DFT results

- monoclinic DyMoO6Sr2 (#14): r2SCAN+rVV10 volume per atom 13.8 Å3/atom
- ZrMoN (P4/nmm): DFT (r2SCAN) frequency of the softest optical mode at the Brillouin-zone center 137 1/cm, highest Γ-point phonon frequency without LO–TO splitting 555 1/cm